## W (No. 229), randomly distributed substitutional I on W sites, 6.0 per 100 lattice sites
DFT-PBEsol results
root-mean-square displacement of atoms from their ideal lattice positions: 0.06 Å
peak principal strain w.r.t. the perfect crystal of equal volume, any cell, error up to 2 percentage points: 0.1 %

## NiAl (No. 221), randomly distributed substitutional F on Ni sites, 11.8 per 100 lattice sites, or 24% of the Ni sites
DFT-PBEsol results
remark: the lattice partly rebuilt itself on relaxing
root-mean-square displacement of atoms from their ideal lattice positions: 0.51 Å
peak principal strain w.r.t. the perfect crystal of equal volume, any cell, error up to 2 percentage points: 0.5 %

## Rh (No. 225), randomly distributed substitutional Ru on Rh sites, 12.0 per 100 lattice sites
DFT-PBEsol results
root-mean-square displacement of atoms from their ideal lattice positions: 0.02 Å
peak principal strain w.r.t. the perfect crystal of equal volume, any cell, error up to 2 percentage points: 0.1 %

## WC (No. 187), randomly distributed substitutional Mo on W sites, 11.8 per 100 lattice sites, or 24% of the W sites
DFT-PBEsol results
root-mean-square displacement of atoms from their ideal lattice positions: 0.01 Å
peak principal strain w.r.t. the perfect crystal of equal volume, any cell, error up to 2 percentage points: 0.1 %

## RuAl (No. 221), randomly distributed substitutional Ru on Al sites, 6.1 per 100 lattice sites, or 12% of the Al sites, begun with parallel moments
DFT-PBEsol results
root-mean-square displacement of atoms from their ideal lattice positions: 0.06 Å
peak principal strain w.r.t. the perfect crystal of equal volume, any cell, error up to 2 percentage points: 0.4 %

## Cr3Si (Pm-3n), randomly placed Cr vacancies, 6.2 per 100 lattice sites, or 8% of the Cr sites, begun with parallel moments
DFT-PBEsol results
remark: from only one cell
root-mean-square displacement of atoms from their ideal lattice positions: 0.06 Å
peak principal strain w.r.t. the perfect crystal of equal volume, any cell, error up to 2 percentage points: 0.7 %

## CuAl2 (I4/mcm), randomly placed Pd atoms on Cu sites, 2.9 per 100 lattice sites, or 9% of the Cu sites
DFT-PBEsol results
root-mean-square displacement of atoms from their ideal lattice positions: 0.03 Å
peak principal strain w.r.t. the perfect crystal of equal volume, any cell, error up to 2 percentage points: 0.7 %

## Ru (No. 194), randomly distributed substitutional S on Ru sites, 6.2 per 100 lattice sites
DFT-PBEsol results
root-mean-square displacement of atoms from their ideal lattice positions: 0.13 Å
peak principal strain w.r.t. the perfect crystal of equal volume, any cell, error up to 2 percentage points: 0.2 %

## TiSi2 (No. 63), randomly distributed O interstitials, 3.0 per 100 lattice sites, begun on the site that a later DFT search found
DFT-PBEsol results
root-mean-square displacement of atoms from their ideal lattice positions: 0.09 Å
peak principal strain w.r.t. the perfect crystal of equal volume, any cell, error up to 2 percentage points: 0.4 %
average interstitial–Si coordination number: 2.1
average interstitial–Ti coordination number: 1.9

## Nb3Al (No. 223), randomly distributed substitutional Al on Nb sites, 6.2 per 100 lattice sites, or 8% of the Nb sites
DFT-PBEsol results
root-mean-square displacement of atoms from their ideal lattice positions: 0.05 Å
peak principal strain w.r.t. the perfect crystal of equal volume, any cell, error up to 2 percentage points: 0.5 %